Computed values

- Hf2Si (Pnma): r2SCAN meta-GGA total magnetic moment per atom 0.00 Bohr magnetons per atom
- ZrNi4Ag (F-43m): r2SCAN meta-GGA V/N 13.0 Å3/atom
- YReNSeF2 (P-1): r2SCAN+rVV10 ρ 6.85 g/cm^3, decomposition energy ΔEd (compound minus competing phases) 89 meV atom⁻¹, atomization energy per atom 5.92 eV/atom
- SrAlO2F (P-421m): r2SCAN meta-GGA ρ 3.68 g/cm^3, decomposition energy ΔEd (compound minus competing phases) 140 meV atom⁻¹, atomization energy per atom 5.86 eV/atom
- LaMn3AlN4 (I41/a): r2SCAN meta-GGA maximum local moment m_max 3.53 μB, energy of the lowest non-ferromagnetic order relative to the ferromagnetic state -367 meV per magnetic atom
- C-type Yb2Si2O7: r2SCAN meta-GGA energy to release solid SiO2 0.34 eV per formula unit of SiO₂
- TiSiOF6 (R3c): r2SCAN+rVV10 theoretical band gap 4.35 eV
- ordered Cs0.25K0.5Na0.25Ge0.5Si0.5 (Pnma), (013) surface: r2SCAN meta-GGA specific surface energy 0.31 J m⁻²
- MnZr3N5 (P1): r2SCAN meta-GGA V/N 12.8 Å3/atom
- NiAlO2 (C222), double counting: following, bands: r2scan, kelvin: 600: r2SCAN+DMFT at 600 K, paramagnetic paramagnetic bandgap Eg calculated with DMFT 0.0 eV, largest long-lived local moment of the paramagnet along a single axis from dynamical mean-field theory 0.69 μB, maximum instantaneous local moment along a single axis (DMFT) 1.10 μB
- AcAgO2 (R-3m): HSE06 hybrid DFT theoretical min. direct gap 4.17 eV
- LiVTe2 (C2/m), double counting: fixed, bands: pbesol, kelvin: 600: PBEsol+DMFT at 600 K with a fixed double counting, paramagnetic DMFT gap in the paramagnetic phase 0.0 eV, largest long-lived local moment of the paramagnet along a single axis from dynamical mean-field theory 2.38 μB, maximum instantaneous local moment along a single axis (DMFT) 2.74 μB
- GdGaO2 (P21): r2SCAN meta-GGA ρ 7.07 g/cm^3, decomposition energy ΔEd (compound minus competing phases) 65 meV atom⁻¹, atomization energy per atom 5.86 eV/atom, density of states at the Fermi energy 0.04 per eV per atom
- CrPoAt (P21/m): HSE06 hybrid DFT theoretical band gap 0.97 eV
- TlYNbO2 (P1): r2SCAN meta-GGA total magnetic moment per atom 0.00 Bohr magnetons per atom
- MoMnC (Pna21), double counting: fixed, bands: pbesol, kelvin: 600: PBEsol+DMFT at 600 K with a fixed double counting, paramagnetic DMFT gap in the paramagnetic phase 0.0 eV, largest long-lived local moment of the paramagnet along a single axis from dynamical mean-field theory 2.02 μB, maximum instantaneous local moment along a single axis (DMFT) 2.72 μB
- MgBe2H6 (P21/c): r2SCAN meta-GGA incompressibility 19 GPa
- Mo2FeRu2Si (P-6m2): r2SCAN meta-GGA rigidity modulus 86 GPa, modulus of elasticity 230 GPa
- LiMgHf2Ir2AlSn (R3m): r2SCANh V/N 16.3 Å3/atom
- Ga2RuO7 (P-1): r2SCAN+rVV10 V/N 12.3 Å3/atom
- Pd2AuGaO5 (P21/m): PET-MAD, harmonic, on a structure that the potential relaxed and DFT didn't wavenumber of the lowest-lying q = 0 optical phonon computed with an ML potential (negative for an unstable mode) 25 cm^-1, highest zone-centre mode wavenumber from an ML force field neglecting LO/TO splitting 751 cm^-1, lowest vibrational wavenumber among modes that double the unit cell (machine-learned force field, negative when imaginary) 12 cm^-1, largest imaginary phonon frequency from a machine-learning potential (given as negative, 0 if none) 0 cm^-1, highest phonon wavenumber calculated with a machine-learning force field 772 cm^-1, ⟨ωph⟩ (ML potential) 359 cm^-1
- MgIn2Te4 (I-4): r2SCAN+rVV10 rigidity modulus 14 GPa, modulus of elasticity 37 GPa
- MgV2O3 (Immm): r2SCAN+U ρ 4.90 g/cm^3, decomposition energy ΔEd (compound minus competing phases) 9 meV atom⁻¹
- SrMgAsF (P4/nmm): r2SCAN+rVV10 formation energy per atom -2.32 eV/atom